First-principles data

## Pd2Si [Fm-3m], As substituting for Si, 1 in 8
r2SCAN+SOC results
energy of substitution: 1.0 eV

## TbGa6 [P4/nbm, no. 125], substitutional aluminum on the gallium site (Al_{Ga}) (5-fold site), on 1 of 24 sublattice sites
DFT-r2SCAN results
remark: doubtful: it includes the strain energy of another functional's geometry
energy of substitution: -0.3 eV

## Ba3SrNb2O9 [P-3m1, no. 164], substitutional copper on the niobium site (Cu_{Nb}), on 1 of 4 sublattice sites
DFT-r2SCAN results
energy of substitution: 11.4 eV

## Nb3Au2 [I4/mmm, no. 139], substitutional lanthanum on the niobium site (La_{Nb}) (next to 5 Au and 9 Nb), on 1 of 15 sublattice sites
DFT-PBEsol results
energy of substitution: 1.3 eV

## NaGeSbO5 [C2/c, no. 15], substitutional aluminum on the germanium site (Al_{Ge}), on 1 of 6 sublattice sites
optB88-vdW results
remark: doubtful: it includes the strain energy of another functional's geometry
energy of substitution: -1.9 eV

## CoNi7Si2Ge2 [Pm, no. 6], substitutional iron on the nickel site (Fe_{Ni}) (next to 1 Co, 1 Ge, 7 Ni and 4 Si), on 1 of 14 sublattice sites
DFT-r2SCAN results
energy of substitution: 1.0 eV

## ordered YTe0.5Se0.5 [R3m, no. 160], substitutional chlorine on the selenium site (Cl_{Se}), on 1 of 7 sublattice sites
PET-OMAD-S (machine-learned potential) results
energy of substitution: 1.0 eV

## Sc2Rh5B2Si [P4/mbm, no. 127], substitutional gallium on the boron site (Ga_{B}), on 1 of 8 sublattice sites
DFT-r2SCAN results
energy of substitution: 1.0 eV

## WAlO4 [C2/m, no. 12], substitutional selenium on the tungsten site (Se_{W}), on 1 of 6 sublattice sites
DFT-PBEsol results
energy of substitution: 5.2 eV

## LaGa6Al [P4/mmm], Tl substituting for Al, 1 in 4
DFT-r2SCAN results
energy of substitution: 1.1 eV

## Sr2PtZn3Ga4 [C222], Al substituting for Zn (5-fold site), 1 in 9
DFT-r2SCAN results
energy of substitution: 0.1 eV

## Ba3SrAs [R-3m, no. 166], substitutional rubidium on the barium site (Rb_{Ba}), on 1 of 21 sublattice sites
vdW-DF-cx results
remark: doubtful: it includes the strain energy of another functional's geometry
energy of substitution: 0.5 eV

## A15 V3Ge, substitutional lithium on the germanium site (Li_{Ge}), on 1 of 8 sublattice sites
DFT-r2SCAN results
energy of substitution: 3.8 eV

## stannite Cu2ZnGeS4 [I-42m, no. 121], substitutional carbon on the zinc site (C_{Zn}), on 1 of 5 sublattice sites
DFT (LDA) results
remark: doubtful: it includes the strain energy of another functional's geometry
energy of substitution: 5.8 eV

## Cu3PS4 [Pmn2_1, no. 31], substitutional manganese on the copper site (Mn_{Cu}) (site 1 of 2), on 1 of 12 sublattice sites
DFT-r2SCAN results
energy of substitution: 0.0 eV

## ScIn3S6 [R3, no. 146], substitutional arsenic on the sulfur site (As_{S}) (site 2 of 2), on 1 of 18 sublattice sites
PET-OMat-S (machine-learned potential) results
energy of substitution: 2.0 eV

## Ti4Mn3Rh [Pmmm], Re substituting for Mn (site 1 of 2), 1 in 12
optPBE-vdW results
remark: doubtful: it includes the strain energy of another functional's geometry
energy of substitution: 0.0 eV

## wurtzite ZnTe [P6_3mc, no. 186], substitutional phosphorus on the tellurium site (P_{Te}), on 1 of 18 sublattice sites
DFT-r2SCAN results
energy of substitution: 1.2 eV

## Ge-III, substitutional magnesium impurity (Mg_{Ge}) (site 1 of 2), on 1 of 48 sublattice sites
r2SCAN+SOC results
remark: doubtful: it includes the strain energy of another functional's geometry
energy of substitution: 1.4 eV

## InGa2 [Fd-3m, no. 227], substitutional mercury on the indium site (Hg_{In}), on 1 of 8 sublattice sites
r2SCAN+rVV10 results
remark: doubtful
energy of substitution: 0.1 eV

## FrNa2Cu3P2 [R-3m], Rb substituting for Fr, 1 in 4
PET-MAD-S 1.6 (machine-learned potential) results
energy of substitution: 0.1 eV

## SrPtAl6 [P4/mmm], Ag substituting for Pt, 1 in 4
PET-OMat-S (machine-learned potential) results
energy of substitution: 2.5 eV

## CaBiS2Br [C2/m, no. 12], substitutional chlorine on the sulfur site (Cl_{S}) (4-fold site), on 1 of 12 sublattice sites
SevenNet-0 (machine-learned potential) results
energy of substitution: -0.9 eV

## ScInMn2O6 [R3, no. 146], substitutional germanium on the indium site (Ge_{In}), on 1 of 4 sublattice sites
GAM results
remark: doubtful: it includes the strain energy of another functional's geometry
energy of substitution: -0.1 eV